the gas-phase reaction Lu(OiPr)3 → Lu(OH)(OiPr)2 + propene; PBE0-D3(BJ); magnitude of the transition state's imaginary frequency: 1768 cm-1; C-H distance in the transition state (breaking bond): 1.500 Å; O-C distance in the transition state (breaking bond): 1.750 Å; O-H distance in the transition state (forming bond): 1.167 Å
(Mg, Ge)-codoped w-GaN with Mg on 8.33% and Ge on 8.33% of cation sites, stress-free, one quasi-random Ga40Mg4Ge4N48 cell; DFT-PBEsol (remark: not checked against measurements); static permittivity perpendicular to c (at fixed strain): 10.24; static permittivity along c (at fixed strain): 11.37
gas-phase dissociative ionization e⁻ + Hdmae → NMe2 + CH2CH2OH⁺ (rearranged) + 2 e⁻, parent molecule: 2-dimethylaminoethanol; B2GP-PLYP-D3(BJ)//ωB97X-D3(BJ) (remark: this method's mean absolute error is over its lab check's limit); thermochemical threshold energy at 0 K: 9.68 eV
clean Rh(111) surface, O atom (in C2CoNO3; bonded to N) of reacted Co(CO)3(NO) (split into C2CoNO3 (on Rh) and CO (on Rh)), coverage 1.01 per nm²; PBEsol ΔSCF on r²SCAN+rVV10 geometries (remark: its lab check passed, but had no case like this; other products may be lower; a charge-transfer final state, so the main line may lie higher); core-level O 1s binding energy (from the Fermi level, calibrated to one measured line): 532.42 eV
hydrogen-terminated Si(001)-2×1 surface, reaction H* + H* → H2(g) (recombinative desorption; both atoms leave one Ge atom) with both atoms from the first of two neighbouring top atoms that aren't dimerised (GeH-H and GeH-H), 2.36 nm² cell; ωB97M-V//r²SCAN+rVV10 (remark: not checked against measurements; includes a rearrangement after desorption); desorption energy of the gaseous product: -0.15 eV
orthorhombic (Pca2_1) Hf0.5Zr0.5O2(001) ferroelectric capacitor with W(110) electrodes at zero bias, 8 cation planes thick, ordered alloy, bcc W strained to fit the film, abrupt single-domain model, polarization counted from cubic fluorite, with Ti in place of all the outermost cations at its top interface, polarized toward the top interface; RPBE on r²SCAN+rVV10 geometries (remark: not checked against measurements); out-of-plane electric field in the film (negative if it opposes the polarization): 1.5 MV/cm
4H-SiC (P6_3mc, hexagonal), migration of the P_{Si}–V_{Si} pair, path: the lowest for long-range travel within one plane, charge +1; DFT-PBEsol (remark: a change of spin could lower the barrier; a rival form or path lies close; not checked against measurements); lowest principal value of the saddle's elastic dipole less the ground state's orientation average (positive if it expands the crystal): -2.8 eV; middle principal value of the saddle's elastic dipole less the ground state's orientation average (positive if it expands the crystal): 15.9 eV; highest principal value of the saddle's elastic dipole less the ground state's orientation average (positive if it expands the crystal): 28.7 eV
monoclinic HfO2, oxygen-site selenium, on the O site with 3 Hf neighbours at a mean 2.08 Å, net spin 1 μB at charge +3 and 0 μB at charge +2; HISS + one-dimensional multiphonon theory with HSE06 coupling (remark: it has rearranged away from the named sites; one charge is never the lowest (negative U); the host also self-traps holes; other routes probably dominate; the repulsion is overstated; such values missed their lab check badly, and real capture can be far faster); direct multiphonon capture cross-section at 300 K (hole capture at charge +2): 2.3e-23 cm²
Al(C2H5)F2* → AlF2* + C2H5* on Al/Ni-terminated NiAl(110); r²SCAN+rVV10//rev-vdW-DF2 (remark: this method puts whole depositions too far uphill); reaction energy (each species adsorbed separately): 0.73 eV
alpha-quartz SiO2 (P3221), Cr on Si's site, charge -1, spin 3/2, about C2 symmetry, nucleus: O with 2 Si at 1.60 to 1.63 Å, 3.62 Å from the atom with the most spin, mean of 2 alike; PBEsol on HSE06 geometries; isotropic ¹⁷O hyperfine coupling a: -1.27 MHz; axial ¹⁷O hyperfine coupling b (A∥ = a + 2b): -0.24 MHz; quadrupole coupling eQVzz/h of ¹⁷O: -5.32 MHz; net spin on the atom (in its Voronoi cell): 0.002 electrons
3-atom Ru cluster on β-Si3N4(0001) with 6.0 Si-H and 6.0 NH per nm², lowest form found, including any reaction with the surface; DFT-PBEsol (remark: the same calculation in r2SCAN+rVV10 missed its lab check; it reacts with the surface, and a lower structure may well be missing); binding energy per atom against isolated adatoms (positive if bound): 1.79 eV; energy per atom relative to the bulk metal: 2.77 eV; binding energy per atom against free atoms (positive if bound): 5.00 eV
gaseous Ru(chd)(CO)2, name: dicarbonyl(1,3-cyclohexadiene)ruthenium; binary-encounter-Bethe (BEB) theory on Hartree-Fock orbitals with an ωB97M-V threshold (remark: not checked against measurements; Hartree-Fock's electronic state may differ from DFT's); total electron-impact ionization cross section at 8 eV: 0.0308 Å²; total electron-impact ionization cross section at 10 eV: 0.481 Å²; total electron-impact ionization cross section at 12 eV: 1.52 Å²; total electron-impact ionization cross section at 15 eV: 3.63 Å²; total electron-impact ionization cross section at 20 eV: 8.05 Å²; total electron-impact ionization cross section at 30 eV: 15.5 Å²
isolated Al adatom on Al(111) with 0.25 ML of Co substituted into the surface layer; transition-state theory on RPBE with PBEsol's prefactor (remark: not checked against measurements; the adatom is partly embedded, or the surface buckles under it; probably depends on the cell's size; the clean slab's structure differs between functionals; the added element's arrangement is assumed); rate per path of hopping in the second easiest direction (25 °C): 7.6e-11 s⁻¹; rate per path of hopping in the second easiest direction (100 °C): 3.1e-06 s⁻¹; rate per path of hopping in the second easiest direction (250 °C): 0.56 s⁻¹; rate per path of hopping in the second easiest direction (400 °C): 460 s⁻¹
gas-phase negative ion formation via e⁻ + Si2H4 → Si2H3 + H⁻, parent molecule: disilene; B2GP-PLYP-D3(BJ)//ωB97X-D3(BJ) (remark: not checked against measurements); thermochemical threshold energy at 0 K: 2.81 eV
dissociative ionization of gas-phase CF2=CH by electron impact to give H⁺ + CF2C + 2e⁻, parent molecule: 2,2-difluorovinyl radical; CCSD(T)//ωB97X-D3(BJ) (remark: not checked against measurements); thermochemical threshold energy at 0 K: 17.89 eV
the reaction cyclo[CH2CH2CH2CH2CH]* → cyclo[CH2CH2CH2CHCH]* + H* on Si-terminated TiSi(210) (axes b < c < a); rev-vdW-DF2; C-H distance in the transition state (breaking bond): 1.58 Å; magnitude of the transition state's imaginary frequency (rigid slab): 817 cm-1; net Bader charge on the adsorbate in the transition state: -0.47 e; zero-point correction to the forward barrier: -0.16 eV
Cu (Fm-3m, cubic), in tension along [221], other stresses relaxed; DFT-PBEsol; true tensile stress (at 1% tensile strain): 1.85 GPa; true tensile stress (at 2.5% tensile strain): 4.22 GPa; true tensile stress (at 5% tensile strain): 6.67 GPa; true tensile stress (at 6.2% tensile strain): 7.07 GPa; true tensile stress (at 6.7% tensile strain): 7.12 GPa; true tensile stress (at 7.5% tensile strain): 7.02 GPa
a-InGaO (In:Ga = 1:5), In atom (neighbours O at 2.11, 2.16, 2.18, 2.20, 2.33 and 2.40 Å; nearest metal Ga at 3.17 Å; 6.76 Å from the defect) at an O vacancy holding one H (charge 0; as H on metal; the missing O was bonded to 3 Ga; nearest metals Ga at 1.8 Å, Ga at 2.1 Å, Ga at 2.3 Å, Ga at 3.2 Å and Ga at 3.3 Å); HSE06 on r²SCAN geometries (remark: a learned potential made the glass; it may ionize in a larger cell; this form is never the stable one in HSE06); net s spin on the atom (in its PAW sphere): 0.001 electrons; net p spin on the atom (in its PAW sphere): 0.000 electrons; net d spin on the atom (in its PAW sphere): 0.000 electrons
O interstitial in an amorphous In-Ga mixed oxide (In:Ga = 2:1 by moles of metal), at a site where it rests at charge 0 as a peroxide ion, with O bonded to Ga at 2.02 Å, Ga at 2.02 Å, In at 2.30 Å, and O bonded to In at 2.20 Å, In at 2.21 Å; HSE06 (relaxed in HSE06) (remark: a learned potential made the glass; not checked against measurements, and a related check on crystals missed; one site in one model); effective correlation energy U: -0.91 eV
gaseous CoH(NH2)(CO)2(NO); PBE0-D3(BJ)//ωB97X-D3(BJ) (remark: spin-contaminated; a species has a lower, rearranged form); energy of the triplet relative to the singlet: 35.5 kJ/mol
transition state of the gas-phase abstraction Mo(PhEt)2 + OH → Mo(cyclo[C(CHCH3)CHCHCHCHCH])(PhEt) + H2O, doublet path; PhEt: ethylbenzene; ωB97X-D3(BJ); magnitude of the imaginary frequency: 861 cm-1; total Hirshfeld charge on the first reactant's atoms: 0.38 e; net spin population on the first reactant's atoms: 1.00
glassy Ga2O3, O atom (neighbours Ga at 1.83 Å (which has 3 O), Ga at 1.88 Å (5 O), Ga at 1.98 Å (5 O); 2.91 Å from the defect) at an O vacancy (charge +1; the missing O was bonded to 3 Ga; nearest metals Ga at 1.9 Å, Ga at 2.2 Å, Ga at 2.6 Å, Ga at 2.7 Å and Ga at 2.9 Å); DFT-r2SCAN (remark: a learned potential made the glass; this form is never the stable one in HSE06); net s spin on the atom (in its PAW sphere): 0.004 electrons; net p spin on the atom (in its PAW sphere): 0.063 electrons
non-crystalline In–Ga–Zn oxide with [In]:[Ga]:[Zn] = 1:1:2, O atom (bonded to 2 In and 2 Zn; 3.17 Å from the defect) at an O vacancy holding two H (charge 0; as two H on metals; the missing O was bonded to 1 In, 1 Ga and 2 Zn; nearest metals In at 1.9 Å, Zn at 2.4 Å, Zn at 2.4 Å, Ga at 2.7 Å and Zn at 3.4 Å); LAK on r²SCAN geometries (remark: such values missed their lab check; a learned potential made the glass; includes a lasting rearrangement of the glass); quadrupole coupling C_Q of ¹⁷O: -2.74 MHz
surface reaction SiH2I(ads) → SiHI(ads) + H(ads) on C49-TiSi2(021) with Si termination (lattice parameters a < c < b); rev-vdW-DF2; Si-H distance in the transition state (breaking bond): 2.37 Å; magnitude of the transition state's imaginary frequency (rigid slab): 89 cm-1; net Bader charge on the adsorbate in the transition state: -0.84 e; zero-point correction to the forward barrier: -0.10 eV
interstitial H near the interfaces of the Si(001)/SiO2/Hf0.5Zr0.5O2 stack, 1.0 Å into the Si from interface 1, the upper (001) face of Si against SiO2, bonded to 2 Si at charge +1, bonded to 1 Si at charge -1; DFT-r2SCAN (remark: one site in one model; not converged with the cell's size; its depth differs with its charge; the same calculation in HSE06 missed its lab check); transition level above valence band of Si (+1/-1): 0.45 eV
gas-phase dissociative electron attachment e⁻ + PH(NHMe)2 → PH(NHMe)⁻ + NHMe; B2GP-PLYP-D3(BJ)//ωB97X-D3(BJ) (remark: not checked against measurements); thermochemical threshold energy at 0 K: 2.52 eV
hydroxylated bixbyite In2O3(111), with 3.4 bridging OH per nm², after replacing 3.4 OH per nm² by F, reaction OH(surface) + HF(g) → F(surface) + H2O(g), 1.78 nm² cell; r²SCAN+rVV10 (remark: not checked against measurements); mean reaction energy (from zero up to this coverage): -0.30 eV; mean reaction energy (from 2.3 per nm² up to this coverage): -0.18 eV
non-crystalline In–Ga–Zn oxide with [In]:[Ga]:[Zn] = 5:1:3, O atom (bonded to 4 In; 3.26 Å from the defect) at an O vacancy (charge +2; the missing O was bonded to 2 In, 1 Ga and 1 Zn; nearest metals In at 2.3 Å, In at 2.3 Å, Zn at 2.5 Å, Ga at 2.9 Å and In at 3.3 Å); HSE06 on r²SCAN geometries (remark: such values missed their lab check; a learned potential made the glass; the structure isn't a minimum in HSE06; includes a lasting rearrangement of the glass); quadrupole coupling C_Q of ¹⁷O: -2.74 MHz
gas-phase reaction IrCp(CO)(CNMe) → IrCp(CNMe) + CO, CNMe: methyl isocyanide; a collision-limit estimate on ωB97M-V//PBE0-D3(BJ) (remark: not checked against measurements; a ground state's spin is unsure); log10 of an upper bound on the high-pressure rate constant in s⁻¹ (200 °C): -10.9; log10 of an upper bound on the high-pressure rate constant in s⁻¹ (300 °C): -5.6; log10 of an upper bound on the high-pressure rate constant in s⁻¹ (400 °C): -2.0
the aqueous half-reaction [CrO2F3(OH)]²⁻ + 3 H⁺ + 3 e⁻ ⇌ [CrF3(OH)2(H2O)]²⁻; PBE0-D3(BJ)/SMD//B3LYP-D4 with no outer waters (remark: the same calculation in ωB97M-V/SMD missed its lab check; the method's mean absolute error on like measurements is 0.38 V); standard reduction potential vs SHE: 1.66 V
otherwise H-covered Ge(110), band of the bend of GeH bonded to three Ge (2 modes per cell) at the reacting site before the step SiH3CH3(g) → SiH2CH3* + H* (at two bonded surface atoms (bare Ge and bare Ge)), 1.4 nm² cell; r²SCAN+rVV10 (remark: not checked against measurements; this method's intensities are noisy on Si and Ge, and weak ones by twofold or more); infrared intensity (per cell, field normal to the surface): 0.6 km/mol
baddeleyite (ZrO2), zirconium-site tungsten, with the pure elements as reservoirs; rev-vdW-DF2 with HSE06 band edges (remark: not checked against measurements); formation energy with Fermi level in mid gap: 4.50 eV; most stable charge with Fermi level in mid gap: 2 e